First-principles data

Formula  Symmetry  Theory  Remark  Alloy formation enthalpy from the P3m1 parent compounds GaB₂NAs₂ and GaAl₂NAs₂ [meV atom⁻¹]
GaAlBNAs2  Cm  DFT-HSE06  doubtful: the cell and its end members may not have kept one structure  93.55